Compound & Space group & Functional & Result \\
\hline
monoclinic ordered Ta$_{2.5}$Nb$_{2.5}$Si$_{3}$ & Cm & DFT-r2SCAN & electron occupation of the 5d subshell per tantalum atom 4.1; centre of gravity of the occupied Ta 5d states with respect to the Fermi energy -2.53 eV; electron occupation of the 4d subshell per niobium atom 4.4; centre of gravity of the occupied Nb 4d states with respect to the Fermi energy -2.44 eV; electron occupation of the 3p subshell per silicon atom 2.9; centre of gravity of the occupied Si 3p states with respect to the Fermi energy -3.79 eV \\
Zr3Ni6Ge5 & Pmmn & DFT-r2SCAN & electron occupation of the 4p subshell per germanium atom 3.1; centre of gravity of the occupied Ge 4p states with respect to the Fermi energy -3.89 eV \\
orthorhombic Ca$_{3}$Ga$_{2}$Sn$_{2}$ & Immm & DFT-r2SCAN & electron occupation of the 5p subshell per tin atom 3.6; centre of gravity of the occupied Sn 5p states with respect to the Fermi energy -2.19 eV \\
BaSr3Cl8 & I4/mmm & r2SCAN+rVV10 & electron occupation of the 5p subshell per barium atom 6.0; barium 5p band centre (filled states only, valence band top at zero) -10.22 eV; electron occupation of the 3p subshell per chlorine atom 5.8; chlorine 3p band centre (filled states only, valence band top at zero) -1.21 eV \\
rhombohedral Al$_{15}$Ba$_{2}$Mg$_{2}$ & R$\bar{3}$m & DFT-r2SCAN & electron occupation of the 5p subshell per barium atom 5.9; centre of gravity of the occupied Ba 5p states with respect to the Fermi energy -13.58 eV; electron occupation of the 3p subshell per aluminum atom 2.3; centre of gravity of the occupied Al 3p states with respect to the Fermi energy -3.66 eV \\
Heusler Ag$_{2}$CeIn & - & DFT-r2SCAN & electron occupation of the 5s subshell per indium atom 1.3; centre of gravity of the occupied In 5s states with respect to the Fermi energy -5.54 eV; electron occupation of the 5p subshell per indium atom 2.5; centre of gravity of the occupied In 5p states with respect to the Fermi energy -1.94 eV \\
monoclinic C$_{10}$H$_{11}$CrNO$_{2}$ & P2$_{1}$/m & r2SCAN+rVV10 & electron occupation of the 2p subshell per carbon atom 2.7; carbon 2p band centre (filled states only, valence band top at zero) -5.25 eV; electron occupation of the 2p subshell per oxygen atom 4.5; oxygen 2p band centre (filled states only, valence band top at zero) -6.04 eV \\
monoclinic In$_{2}$O$_{6}$Rb$_{2}$Sn & C2/m & DFT-r2SCAN & electron occupation of the 5s subshell per tin atom 0.7; tin 5s band centre (filled states only, valence band top at zero) -5.49 eV; electron occupation of the 5p subshell per tin atom 0.9; tin 5p band centre (filled states only, valence band top at zero) -2.93 eV; electron occupation of the 2p subshell per oxygen atom 5.0; oxygen 2p band centre (filled states only, valence band top at zero) -1.55 eV \\
LaPd4Ag2 & I4/mmm & DFT-r2SCAN & electron occupation of the 5d subshell per lanthanum atom 1.9; centre of gravity of the occupied La 5d states with respect to the Fermi energy -2.87 eV; electron occupation of the 4f subshell per lanthanum atom 0.2; centre of gravity of the occupied La 4f states with respect to the Fermi energy -2.24 eV; electron occupation of the 4d subshell per palladium atom 9.4; centre of gravity of the occupied Pd 4d states with respect to the Fermi energy -2.45 eV \\
monoclinic AgCd$_{2}$GaS$_{2}$Se$_{2}$ & Pm & r2SCAN+rVV10 & electron occupation of the 4p subshell per gallium atom 1.6; electron occupation of the 4p subshell per selenium atom 4.9; centre of gravity of the occupied Se 4p states with respect to the Fermi energy -3.41 eV; electron occupation of the 3p subshell per sulfur atom 5.0; centre of gravity of the occupied S 3p states with respect to the Fermi energy -3.61 eV \\
Ni2GaAl4 & R-3m & DFT-r2SCAN & electron occupation of the 3d subshell per nickel atom 8.9; centre of gravity of the occupied Ni 3d states with respect to the Fermi energy -2.42 eV; electron occupation of the 4s subshell per gallium atom 1.1; centre of gravity of the occupied Ga 4s states with respect to the Fermi energy -6.43 eV; electron occupation of the 4p subshell per gallium atom 2.2; centre of gravity of the occupied Ga 4p states with respect to the Fermi energy -3.03 eV \\
triclinic C$_{10}$H$_{15}$LiO$_{2}$S & P$\bar{1}$ & r2SCAN+rVV10 & electron occupation of the 3p subshell per sulfur atom 3.8; sulfur 3p band centre (filled states only, valence band top at zero) -2.87 eV \\